Calculated properties

Calculations on an O atom (bonded to 2 Ga and 2 Zn; 3.39 Å from the defect) at an O vacancy holding one H (charge +1; as H on metal; the missing O was bonded to 2 In and 1 Ga; nearest metals Ga at 1.8 Å, In at 2.0 Å, In at 2.4 Å, Zn at 3.2 Å and Zn at 3.3 Å) in melt-quenched amorphous InGaZnO4 (quench rate 3 K/ps) with HSE06 on r²SCAN geometries (remark: such values missed their lab check; a learned potential made the glass) yield a ¹⁷O quadrupolar coupling constant C_Q of 3.34 MHz.